Simulation summary

When silver in an interstitial position (Agᵢ) in zincblende ZnS (in the lowest form on its migration path) is calculated with r²SCAN (remark: a rival form or path lies close; not checked against measurements), the defect relaxation volume in charge state +1 at E_F = E_VBM is 20.0 Å^3 and the trace of the relaxation volume tensor for q = +1, E_F at the CBM is 29.4 Å^3.

We ran DD-r2SCAN on a lanthanum-on-zirconium substitution paired with a chlorine-on-oxygen substitution (La_Zr–Cl_O) in monoclinic ZrO₂ (P2₁/c, monoclinic) (in its lowest form at each charge) (remark: not checked against measurements) and found that its defect relaxation volume for q = 0 is 13.9 Å^3, its formation energy sensitivity to equibiaxial tensile strain in the (001) plane for the defect with charge 0, ∂E_form/∂ε is -471 meV/% and its ∂E_form/∂ε for [100] uniaxial loading with free lateral relaxation, tensile strain positive, charge 0 is -60 meV/%.

We ran DD-r2SCAN on an yttrium-on-hafnium substitution paired with a tin-on-hafnium substitution (Y_Hf–Sn_Hf) in m-HfO₂ (in its lowest form at each charge) (remark: not checked against measurements) and found that its defect relaxation volume in charge state -1 at E_F = E_VBM is 8.7 Å^3, its trace of the relaxation volume tensor for q = -1, E_F at the CBM is 7.4 Å^3, its slope of defect formation energy vs. (001) biaxial tensile strain, charge state -1, Fermi level at VBM is -118 meV/% and its slope of defect formation energy vs. tensile strain, uniaxial stress along [100], charge -1, Fermi level at the valence band edge is -91 meV/%.

When Ti on Si's site next to interstitial F in 4H-SiC (P63mc) (in its lowest form at each charge) is calculated with DD-r2SCAN (remark: not checked against measurements), the defect relaxation volume in charge state +1 at E_F = E_VBM is 15.0 Å^3, the trace of the relaxation volume tensor for q = +1, E_F at the CBM is 15.5 Å^3, the slope of defect formation energy vs. (001) biaxial tensile strain, charge state +1, Fermi level at VBM is -332 meV/% and the slope of defect formation energy vs. tensile strain, uniaxial stress along [100], charge +1, Fermi level at the valence band edge is -133 meV/%.

When a phosphorus antisite on the indium site paired with a carbon-on-phosphorus substitution (P_In–C_P) in ZB InP (in its lowest form at each charge) is calculated with HSE06, the defect relaxation volume for q = 0 is -36.7 Å^3, the lowest (most negative or least positive) strain derivative of the formation energy among defect orientations, (001) biaxial tension, q = 0 is 127 meV/%, the max. slope of formation energy vs. (001) biaxial tensile strain across orientational variants of the defect, charge 0 is 158 meV/%, the minimum ∂E_form/∂ε over orientations, uniaxial tension along [110] with lateral relaxation, charge state 0 is 44 meV/% and the maximum ∂E_form/∂ε over orientations, uniaxial tension along [110] with lateral relaxation, charge state 0 is 105 meV/%.

We ran r²SCAN on Cl on Se's site next to a vacancy of Zn in zinc-blende ZnSe (F-43m) (in its lowest form at each charge) (remark: not checked against measurements) and found that its defect relaxation volume in charge state -1 at E_F = E_VBM is -11.5 Å^3, its trace of the relaxation volume tensor for q = -1, E_F at the CBM is -22.0 Å^3, its slope of defect formation energy vs. (001) biaxial tensile strain, charge state -1, Fermi level at VBM is 39 meV/%, its minimum ∂E_form/∂ε over orientations, uniaxial tension along [110] with lateral relaxation, charge state -1, Fermi level at E_v is 17 meV/% and its formation energy change per unit tensile strain under [110] uniaxial stress, highest value over orientations, q = -1, E_F at the valence band maximum is 23 meV/%.

When a sulfur-on-oxygen substitution paired with a nitrogen-on-oxygen substitution (S_O–N_O) in monoclinic Ga₂O₃ (in its lowest form at each charge) is calculated with HSE06 (remark: not checked against measurements), the defect relaxation volume in charge state +1 at E_F = E_VBM is 12.5 Å^3, the trace of the relaxation volume tensor for q = +1, E_F at the CBM is 19.9 Å^3, the slope of defect formation energy vs. (001) biaxial tensile strain, charge state +1, Fermi level at VBM is -323 meV/% and the slope of defect formation energy vs. tensile strain, uniaxial stress along [100], charge +1, Fermi level at the valence band edge is -109 meV/%.

We ran r²SCAN on an arsenic-on-germanium substitution paired with an aluminum-on-germanium substitution (As_Ge–Al_Ge) in rutile GeO₂ (in its lowest form at each charge) (remark: not checked against measurements) and found that its defect relaxation volume for q = 0 is -1.6 Å^3, its formation energy sensitivity to equibiaxial tensile strain in the (001) plane for the defect with charge 0, ∂E_form/∂ε is 18 meV/% and its ∂E_form/∂ε for [100] uniaxial loading with free lateral relaxation, tensile strain positive, charge 0 is 5 meV/%.

We ran r²SCAN on phosphorus in an interstitial position (Pᵢ) in Pt (Fm3̄m, cubic) (most stable site, P next to 6 Pt) (remark: run without spin, though r2SCAN would give the crystal moments; rough, from a coarse k-mesh) and found that its defect relaxation volume is 20.5 Å^3.

We ran HSE06 on Li on Ga's site next to Si on Ga's site in wurtzite GaN (P63mc) (in its lowest form at each charge) (remark: not checked against measurements) and found that its defect relaxation volume in charge state -1 at E_F = E_VBM is -4.6 Å^3, its trace of the relaxation volume tensor for q = -1, E_F at the CBM is -10.7 Å^3, its slope of defect formation energy vs. (001) biaxial tensile strain, charge state -1, Fermi level at VBM is 111 meV/%, its minimum ∂E_form/∂ε over orientations, uniaxial tension along [100] with lateral relaxation, charge state -1, Fermi level at E_v is 37 meV/% and its formation energy change per unit tensile strain under [100] uniaxial stress, highest value over orientations, q = -1, E_F at the valence band maximum is 38 meV/%.

When hydrogen in an interstitial position paired with a calcium-on-lanthanum substitution (Hᵢ–Ca_La) in rhombohedral LaAlO₃ (R3̄c, rhombohedral) (in its lowest form at each charge) is calculated with DD-r2SCAN (remark: rough, as the host's stress is far from linear; not checked against measurements), the defect relaxation volume in charge state +1 at E_F = E_VBM is 1.9 Å^3 and the trace of the relaxation volume tensor for q = +1, E_F at the CBM is 0.6 Å^3.

We ran HSE06 on substitutional silicon paired with substitutional magnesium (Si_C–Mg_C) in C (Fd3̄m, cubic) (in its lowest form at each charge) and found that its defect relaxation volume for q = 0 is 15.0 Å^3, its formation energy sensitivity to equibiaxial tensile strain in the (001) plane for the defect with charge 0, ∂E_form/∂ε is -775 meV/%, its minimum ∂E_form/∂ε over orientations, uniaxial tension along [110] with lateral relaxation, charge state 0 is -552 meV/% and its maximum ∂E_form/∂ε over orientations, uniaxial tension along [110] with lateral relaxation, charge state 0 is -215 meV/%.

We ran DD-r2SCAN on Bi on Si's site next to Te on Si's site in diamond cubic Si (Fd-3m) (in its lowest form at each charge) and found that its defect relaxation volume for q = 0 is 25.4 Å^3, its formation energy sensitivity to equibiaxial tensile strain in the (001) plane for the defect with charge 0, ∂E_form/∂ε is -199 meV/%, its minimum ∂E_form/∂ε over orientations, uniaxial tension along [110] with lateral relaxation, charge state 0 is -108 meV/% and its maximum ∂E_form/∂ε over orientations, uniaxial tension along [110] with lateral relaxation, charge state 0 is -78 meV/%.

When the silicon–vacancy pair (Va_Ni–Si_Ni) in Ni (Fm3̄m, cubic) (in the lowest form on its migration path) is calculated with RPBE (remark: a rival form or path lies close; this method missed its lab check), the defect relaxation volume is -4.7 Å^3.

When As on Si's site next to Zr on Si's site in alpha-quartz SiO2 (P3221) (in its lowest form at each charge) is calculated with DD-r2SCAN (remark: not checked against measurements), the defect relaxation volume in charge state +1 at E_F = E_VBM is 17.0 Å^3, the trace of the relaxation volume tensor for q = +1, E_F at the CBM is 37.7 Å^3, the slope of defect formation energy vs. (001) biaxial tensile strain, charge state +1, Fermi level at VBM is -63 meV/%, the minimum ∂E_form/∂ε over orientations, uniaxial tension along [100] with lateral relaxation, charge state +1, Fermi level at E_v is -65 meV/% and the formation energy change per unit tensile strain under [100] uniaxial stress, highest value over orientations, q = +1, E_F at the valence band maximum is 46 meV/%.

We ran HSE06 on a silicon-on-aluminum substitution paired with a lithium-on-aluminum substitution (Si_Al–Li_Al) in wurtzite AlN (P6₃mc, hexagonal) (in its lowest form at each charge) (remark: not checked against measurements) and found that its defect relaxation volume for q = 0 is -0.5 Å^3, its formation energy sensitivity to equibiaxial tensile strain in the (001) plane for the defect with charge 0, ∂E_form/∂ε is -45 meV/%, its minimum ∂E_form/∂ε over orientations, uniaxial tension along [100] with lateral relaxation, charge state 0 is -27 meV/% and its maximum ∂E_form/∂ε over orientations, uniaxial tension along [100] with lateral relaxation, charge state 0 is -10 meV/%.

When a zirconium-on-aluminum substitution paired with a germanium-on-aluminum substitution (Zr_Al–Ge_Al) in α-Al₂O₃ (in its lowest form at each charge) is calculated with r²SCAN (remark: not checked against measurements), the defect relaxation volume for q = 0 is 20.3 Å^3, the formation energy sensitivity to equibiaxial tensile strain in the (001) plane for the defect with charge 0, ∂E_form/∂ε is -571 meV/% and the ∂E_form/∂ε for [100] uniaxial loading with free lateral relaxation, tensile strain positive, charge 0 is -201 meV/%.